Computed values

crystal	symmetry	case	functional	remark	result	experimental value
HfZr$_4$C$_2$N$_3$	I4/mmm, no. 139	-	SevenNet-0 (machine-learned potential)	-	Hill-averaged shear modulus G$_H$ 120.7 GPa; polycrystalline Young's modulus (Hill) 310.6 GPa; single-crystal elastic constant C11 391.6 GPa; single-crystal elastic constant C12 197.7 GPa; single-crystal elastic constant C13 128.5 GPa; single-crystal elastic constant C33 486.7 GPa	-
Pd$_4$TiTe$_6$Se$_4$	P3m1, no. 156	-	DFT (LDA)	doubtful: it includes the strain energy of another functional's geometry	ΔH$_f$ -0.4 eV per atom	-
Ga$_6$PN$_5$	P31m, no. 157	-	PET-OMAD-S (machine-learned potential)	-	Hill-averaged shear modulus G$_H$ 89.61 GPa; polycrystalline Young's modulus (Hill) 225.5 GPa; single-crystal elastic constant C11 288.3 GPa; single-crystal elastic constant C12 103.9 GPa; single-crystal elastic constant C13 72.35 GPa; single-crystal elastic constant C33 325.6 GPa	-
ScInN2	R-3m	+0.75% uniaxial strain along [0001]	PET-MAD-S 1.6 (machine-learned potential)	-	volume per atom 12 Å³/atom	-
ordered BaZr$_{0.5}$Ti$_{0.5}$O$_3$	P4/mmm, no. 123	-2% uniaxial strain along [110]	DFT-PBEsol	-	computed minimum direct energy gap 1.909 eV	-
Sn$_3$TiS$_8$	R$\bar{3}$m, no. 166	-	WC	-	computed minimum direct energy gap 0.488 eV	-
Pb2CaI6	P3m1	+1.5% biaxial strain in the (0001) plane	r2SCAN+D3(BJ)	-	directionally averaged hole effective mass (harmonic mean) 0.888 m0	-
ordered Ta$_{0.2}$Nb$_{0.8}$N	Amm2, no. 38	+2.25% biaxial strain in the (001) plane, other dimensions held	PET-OMat-S (machine-learned potential)	-	strain energy per atom 26.93 meV/atom; average in-plane stress (σ$_{xx}$ + σ$_{yy}$)/2 (tensile > 0) 16.38 GPa	-
SnO$_2$	P3$_2$21, no. 154	-	HSE06@PBE	-	computed minimum direct energy gap 3.401 eV	SnO2 (rutile, P42/mnm): band gap = 3.5 eV
ZrWSe$_3$Te	P3m1, no. 156	on the lattice of WMoSe3Te	rev-vdW-DF2	-	D(E) averaged from about 0.2 eV below to about 0.2 eV above E$_F$ 0.379 states/eV per atom	-
VHfO$_4$	R$\bar{3}$m, no. 166	-	DFT-PBEsol	-	ΔH$_f$ -2.7 eV per atom	-
YScInN3	Imm2	-	MACE-MPA-0 (machine-learned potential)	-	volume per atom 13 Å³/atom	-